Compound & Space group & Case & Theory & Result \\
\hline
Pd5ScSn & P4/mmm & - & DFT-r2SCAN & shear modulus 55.7 GPa; Young's modulus 148 GPa; Poisson ratio 0.33; density 9.65 g/cm³; hydrostatic bulk modulus 146 GPa; universal anisotropy index 0.73 \\
OsRuTe4 & P2/m & Os-189 Moessbauer spectrometry & DFT-r2SCAN & isomer shift against a source of ¹⁸⁹Ir (Os) 0.94 mm/s \\
Mg8Ag6Al & R-3 & - & DFT-r2SCAN & states at the Fermi level per eV per atom of its element (Ag 4d) 0.028; states at the Fermi level per eV per atom of its element (Al 3p) 0.66 \\
CaRb2Te4Th & P2/m & - & r2SCAN+rVV10 shifted to the HSE06 gap & computed onset above band gap 0.68 eV; onset of direct absorption at 10 per μm 2.88 eV; direct absorption at 589 nm 0.049 per μm; efficiency of an ideal solar cell 0.5 μm thick by direct absorption 9.5 % \\
C15H15N3S & P-1 & - & r2SCAN + spin-orbit coupling & valence spin splitting 0.00 meV; valence spin splitting coefficient α 0.00 eV Å; conduction spin splitting 0.00 meV; conduction spin splitting coefficient α 0.00 eV Å \\
Al2Cs3H9 & P6_3/mmc & - & DFT-r2SCAN & energy of formation -0.3 eV/atom \\
Zr3Ru2In & P4/mmm & - & DFT-r2SCAN & quadrupole coupling size (In) 106 MHz; highest NQR line (In) 17.6 MHz \\
Fe9ZnSi2 & I4/mmm & - & r2SCAN + spin-orbit coupling & magnetic anisotropy constant 0.99 MJ/m³; magnetic anisotropy energy 0.095 meV per magnetic atom; magnetic anisotropy field 1.4 T; magnetic hardness parameter 0.61; bound on the energy product 656 kJ/m³; spin magnetisation 1.82 T \\